Simulation summary

HSE run on Gd2Ni8SiGe (space group Immm) finished: net magnetic moment = 1.1 μB/atom
DFT-LDA run on MnBiO4, (110) film, about 8 Å thick (on the ordered crystal's own axes), with Se for the outermost O finished: net magnetic moment = 0.6 μB/atom
HSE run on CrZnZr2(110) surface (space group P4/mmm), 11.5 Å film finished: net magnetic moment = 0.5 μB/atom
rVV10 run on CoMnO4 (space group C2/m), 2D form, 2 layers (remark: doubtful) finished: net magnetic moment = 0.3 μB/atom
HSEsol run on AgAuMn (space group I4mm) finished: net magnetic moment = 1.5 μB/atom
PBEsol+SOC run on CrFe2Ni5 (space group I4/mmm) (remark: doubtful) finished: net magnetic moment = 0.6 μB/atom
GGA-PBEsol run on Ce2GdMn6Si6 (space group Fmmm) finished: net magnetic moment = 1.2 μB/atom
GGA-PBEsol run on B8Cr3W3 (space group P-1) finished: net magnetic moment = 0.1 μB/atom
r²SCAN0 run on MnSn4Te5 (space group I4) finished: net magnetic moment = 0.5 μB/atom
DFT-LDA run on CoFe5 (space group P-1) finished: net magnetic moment = 2.4 μB/atom
SOGGA run on CaFeGe2Ir(100) surface (space group I-4m2), 4.1 Å film finished: net magnetic moment = 0.5 μB/atom
GGA-PBEsol run on CoTi2, film with its surfaces parallel to the (001) planes, about 10 Å thick ({100} on the underlying cubic axes), with Zr for the outermost Ti finished: net magnetic moment = 0.5 μB/atom
GGA-PBEsol run on ErOs2Si2 (space group I4/mmm), (100) surface, 4.1 Å film finished: net magnetic moment = 0.6 μB/atom
HSE run on MnNi3Zn2(10-10) surface (space group P-3m1), 10.4 Å film finished: net magnetic moment = 1.0 μB/atom
EV93 run on Li2NiO3(010) surface (space group C2/m), 12.6 Å film finished: net magnetic moment = 0.1 μB/atom
HSE run on Ni4Pd4Rh, film with its surfaces parallel to the (100) planes, about 8 Å thick (on the ordered crystal's own axes) finished: net magnetic moment = 0.8 μB/atom
r²SCAN+rVV10 run on Ag2AlTi(110) surface (space group P4/mmm), 6.3 Å film finished: net magnetic moment = 0.4 μB/atom
HSE03 run on Zr3O2, (10-11) film, about 12 Å thick, with Ti for the outermost Zr finished: net magnetic moment = 0.1 μB/atom
HSE run on CaCu3GeO12Si3 (space group R-3) finished: net magnetic moment = 0.1 μB/atom
HISS run on F4Ir(100) surface (space group Fdd2), 11.7 Å film finished: net magnetic moment = 0.4 μB/atom
WC run on Heusler Co2GaTa(110) surface, 4.2 Å film finished: net magnetic moment = 0.0 μB/atom
HSE run on BrEu2H3(11-20) surface (space group P-3m1), 4.0 Å film finished: net magnetic moment = 2.3 μB/atom
GGA-PBEsol run on Mn2ZnC (space group R-3m), (11-20) surface, 5.6 Å film finished: net magnetic moment = 1.0 μB/atom
r²SCAN50 run on Cl5K2Ni (space group I4mm) finished: net magnetic moment = 0.1 μB/atom